First-principles data

When Ti3NbSe8 (R-3m, rhombohedral) is calculated with r2SCAN+rVV10, the 3d orbital population per Ti atom (occupied states) is 2.7, the band center ε_3d − EF of occupied Ti states is -2.97 eV, the 4d orbital population per Nb atom (occupied states) is 4.0, the 4p orbital population per Se atom (occupied states) is 4.4 and the band center ε_4p − EF of occupied Se states is -3.14 eV. We ran r2SCAN meta-GGA on Hf3Zr3CuSb2 (P-62m, hexagonal) and found that its 5s orbital population per Sb atom (occupied states) is 1.4, its band center ε_5s − EF of occupied Sb states is -10.31 eV, its 5p orbital population per Sb atom (occupied states) is 3.6 and its band center ε_5p − EF of occupied Sb states is -3.67 eV.